Calculated properties

| crystal | space group | system | functional | remark | result |
|---|---|---|---|---|---|
| In-Ga-Zn oxide (amorphous, 4:1:1 metal atomic ratio) | - | O atom (bonded to 4 In; 3.61 Å from the defect) at an O vacancy holding one H (charge +1; as H on metal; the missing O was bonded to 3 In; nearest metals In at 2.1 Å, In at 2.3 Å, In at 2.5 Å, In at 3.1 Å and In at 3.2 Å) | HSE06 on r²SCAN geometries | such values missed their lab check; a learned potential made the glass | C_Q(¹⁷O) -2.57 MHz |
| transition state of the gas-phase ligand exchange Ni(Me-amd)2 + BH3 → NiH(Me-amd) + BH2N(C(CH3)(NCH3))(CH3) | - | singlet path, step 1 of 2; Me-amd: N,N'-dimethylacetamidinate | ωB97X-D3(BJ) | spin-contaminated | Ni–N separation for the bond that undergoes scission in the reaction 1.96 Å; Mayer bond order for the nickel–nitrogen bond that undergoes cleavage in the reaction 0.70; B–H separation for the bond that undergoes scission in the reaction 1.26 Å; Mayer bond order for the boron–hydrogen bond that undergoes cleavage in the reaction 0.76; distance between the Ni and H atoms that become bonded in the reaction 1.83 Å; Mayer bond order (MBO) of the Ni–H bond created during the reaction 0.24 |
| amorphous gallium zinc oxide with an atomic Ga:Zn ratio of 5:1 | - | Zn atom (neighbours O at 1.93, 2.04, 2.07, 2.22, 2.40 and 2.41 Å; nearest metal Ga at 2.98 Å), defect-free, quenched sample 3 | r2SCAN | not checked against measurements; a learned potential made the glass | ΔEB(Zn 1s, initial state) with respect to the pristine-film Zn average 0.08 eV |
| fcc Cu symmetric tilt Σ5 (310)/[001] GB with Rh solute | - | substituting for Cu 1.6 Å from the boundary plane, one solute atom per 0.81 nm² | r2SCAN | this method missed its lab check | solute binding energy relative to a substitutional site in bulk Cu, negative if bound 0.03 eV |
| amorphous indium zinc oxide with an atomic In:Zn ratio of 1:3 | - | Zn atom (bonded to 4 O; 3.88 Å from the defect) at an O vacancy holding one H (charge +1; as H on metal; the missing O was bonded to 3 In and 1 Zn; nearest metals In at 2.0 Å, In at 2.3 Å, Zn at 2.6 Å, In at 2.7 Å and In at 3.6 Å) | r2SCAN | not checked against measurements; a learned potential made the glass; without the cell's charged background, about 0.2 eV higher per unit of positive charge; with the core hole its sign may differ | ΔEB(Zn 1s, initial state) with respect to the pristine-film Zn average -0.09 eV; initial-state zinc 1s core-electron binding energy minus that of the same atom without the defect 0.05 eV |
| wurtzite AlN | - | Ir on the Al site, charge 0, spin 1, about C3v symmetry, nucleus: N with 3 Al at 1.85 to 1.88 Å and 1 Ir at 2.07 Å, 2.07 Å from the atom with the most spin, mean of 3 alike | r²SCAN on HSE06 geometries | in a test radical the isotropic part was over 25% off the all-electron value | ¹⁴N isotropic hyperfine coupling constant 8.96 MHz; dipolar hyperfine coupling T of ¹⁴N (A∥ = A_iso + 2T) -2.35 MHz |
| clean Ni(111) | - | ordered monolayer of the alcohol C4H10O (R-OH → RO* + ½ H2, R = butyl), 3.85 molecules per nm², 1 per cell | BEEF-vdW on rev-vdW-DF2 geometries | this kind of calculation missed its lab check; such changes were mostly too negative | work-function modification Δϕ due to the coating -1.59 eV |
| amorphous GeO2 | - | one triplet O2 molecule, at one cell's lowest site, centred 3.15 Å from the nearest atom of the undisturbed glass, closest contact O to O 3.05 Å | r²SCAN+rVV10 | not checked against measurements; a learned potential made the glass; the search can miss sites where the gas takes an electron or reacts | solution energy (relative to the free gas, negative if bound) -0.35 eV; solution-energy zero-point correction ΔE_ZPE 0.02 eV |
| fluorinated m-HfO2(001) with 7.6 bridging F/nm² | - | C atom (bonded to H and 2 O) of intact adsorbed HCOOH, coverage 0.95 per nm² | r²SCAN ΔSCF on r²SCAN+rVV10 geometries | its lab check passed, but had no case like this; one of several forms of this termination; the surface is metastable, as it has a lower form; less sure, as electrons probably drifted into a level that the hole pulls down | C 1s core-level binding energy (CLBE, from the surface's pre-adsorption vacuum level, aligned to one measured peak) 295.32 eV |
| α-Al2O3 | R-3c | Cl on O's site next to Si on Al's site, charge -1, spin 1/2, about C1 symmetry | HSE06 | - | total aluminum spin population 0.07 electrons; total chlorine spin population 0.07 electrons; total oxygen spin population 0.31 electrons; total silicon spin population 0.55 electrons |
| hexagonal VSi2 | P6222 | substrate-free layer, 0.41 nm thick, parallel to the (10-11) plane, 9 atomic layers, both faces Si-terminated and cut 0.60 Å above the next Si layer | PBEsol on rescaled r²SCAN geometries | this method missed its lab check on elements' work functions | electron work function 4.93 eV |
| TeO2 in the amorphous state | - | reaction Te-O + H2O → Te-OH + H-O of one molecule with one Te-O bond, at one 2.13 Å bond picked for a low transition state, with the attacked Te bonded to 4 O, and the leaving O to 2 Te at an angle of 112° to the bond | rev-vdW-DF2 on r²SCAN+rVV10 geometries | the same calculation in r2SCAN+rVV10 missed its lab check on reaction energies; a learned potential made the glass | ΔrE relative to the infinitely separated molecule and glass, negative if exoergic -0.40 eV |
| gaseous SnMe2 | - | name: dimethyltin | G0W0@ωB97X-D3(BJ)//ωB97X-D3(BJ) | - | binding energy of occupied level 1, counted from the highest, with levels of like energy grouped 8.1 eV |
| HF-assisted Si(NH2)3-NH2 + H2O reaction (aqueous Si–N cleavage, silicon nitride cluster model) | - | 3 further explicit waters, etchant at 1 mol/L, associative path | DLPNO-CCSD(T)/CBS//B3LYP-D4 plus ωB97M-V/SMD solvation | this method missed its lab check; the change with temperature is unreliable; another of the molecules may react from a side branch more easily; ωB97M-V's Si-N barriers are far below those from measured etch rates | log10 of the Eyring rate constant per bond (s⁻¹) at 80 °C and 1 M etchant 6.0 |
| reaction Si3H8* → SiH3SiH2* + SiH3* on Ni-terminated δ-Ni2Si(100) (axes b < a < c) precovered with 13.4 Si per nm² | - | 1.05 nm² cell | RPBE//rev-vdW-DF2 | the surface itself rearranges | reverse barrier referenced to the products adsorbed separately 2.36 eV; apparent activation energy relative to the gas-phase reactant 1.18 eV |
| amorphous SiO2 surface with an OH density of 4.1 nm⁻² | - | reaction O-H* + O-Cu(dmap)* → (O)2Cu* + Hdmap (later ligand exchange; following O-H* + Cu(dmap)2 → O-Cu(dmap)* + Hdmap; the grafted Cu is bonded to one O of the surface; dmap = 1-dimethylamino-2-propoxo), 1.45 nm² cell | r²SCAN+rVV10 | one patch of a glass that a learned potential made | ΔE_ZPE for the forward barrier, measured from the beginning of the path -0.11 eV |
| bare rutile TiO2(110) | - | ordered monolayer of the carboxylic acid C13H23F3O2 (R-COOH → RCOO* + H*, R = 12,12,12-trifluorododecyl, H* on a surface anion), 3.49 molecules per nm², 2 per cell | r²SCAN+rVV10 on rev-vdW-DF2 geometries | not checked against measurements; sensitive to the slab's thickness | reaction energy per molecule relative to the uncoated surface and gas-phase molecules (negative = favorable) -2.74 eV |
| tetragonal HfSiO4 | I41/amd | O-site vacancy complexed with a Si-on-Hf antisite defect, charge -1, spin 1/2, about C1 symmetry, nucleus: O with 1 Si at 1.61 Å and 1 Hf at 2.16 Å, 2.38 Å from the atom with the most spin | HSE06 | - | isotropic hyperfine interaction with the oxygen-17 nucleus -90.2 MHz; anisotropic ¹⁷O hyperfine coupling constant b (A∥ = a + 2b) -8.22 MHz; CQ(¹⁷O) 2.86 MHz; asymmetry parameter η 0.76; N↑ − N↓ in the atom's Voronoi cell 0.066 electrons; s-projected spin magnetization within the atom's PAW sphere 0.010 electrons |
| ZrHfO4 | Cmmm | Pt on the Hf site | HSE06 | spin-orbit coupling matters here, and is left out; less sure for a partly filled d or f shell; the host's gap may be too narrow | (+/2+) defect level above the top of the valence band 0.32 eV; (+/2+) defect level below the bottom of the conduction band 5.04 eV; (0/+) defect level above the top of the valence band 0.83 eV; (0/+) defect level below the bottom of the conduction band 4.53 eV; (4-/2-) defect level above the top of the valence band 3.97 eV; (4-/2-) defect level below the bottom of the conduction band 1.39 eV |
| layered hexagonal (held flat) AlN with Mg on 12.5% of the cation sites and Hf on 12.5% of the cation sites, with the dopants filling whole columns along c | - | stress-free, Al36Mg6Hf6N48 cell | r2SCAN | not checked against measurements | energy relative to the wurtzite phase 153.5 meV per formula unit |
| amorphous gallium zinc oxide with an atomic Ga:Zn ratio of 2:1 | - | O atom (bonded to 2 Ga and 1 Zn; 2.92 Å from the defect) at an O vacancy with one H 3.5 Å away (charge -1; as H on metal; the missing O was bonded to 2 Ga and 1 Zn; the metals nearest to the vacant site are Ga at 1.3 Å, Ga at 1.8 Å, Zn at 2.1 Å, Ga at 3.2 Å and Ga at 3.5 Å) | HSE06 on r²SCAN geometries | such values missed their lab check; a learned potential made the glass; metals trap two of the electrons | C_Q(¹⁷O) 5.27 MHz |
| Pb adatom on W(110) | - | - | r²SCAN+rVV10 | - | dTS(ad–W), shortest, lowest-barrier hop 2.86 Å; transition-state height above the clean surface's topmost atom, for the lowest-barrier hop 2.48 Å; Bader charge at the saddle point of the lowest-barrier hop 0.14 e; adatom spin moment magnitude (Hirshfeld) at the lowest-barrier hopping saddle point 0.00 μB |
| Ga2O3 in the amorphous state | - | O atom (bonded to 3 Ga; 2.43 Å from the defect) at an O vacancy with one H 2.6 Å away (charge -1; as H on metal; the missing O was bonded to 4 Ga; the metals nearest to the vacant site are Ga at 1.5 Å, Ga at 1.8 Å, Ga at 2.3 Å, Ga at 2.3 Å and Ga at 3.3 Å) | r2SCAN | such values missed their lab check; a learned potential made the glass; metals trap two of the electrons | C_Q(¹⁷O) 4.41 MHz; electric field gradient asymmetry parameter 0.60 |
| the reaction HCHO* → HCO* + H* on Mo(110) precovered with 1.7 C6H6 per nm² | - | 1.75 nm² cell | harmonic transition-state theory on r²SCAN+rVV10//rev-vdW-DF2 | the same calculation in rev-vdW-DF2 missed its lab check on clean surfaces' barriers; any barrier to entering the layer is left out | log₁₀ of the reaction probability per gas-surface collision at 300 °C, without blocking by the layer 0.0 |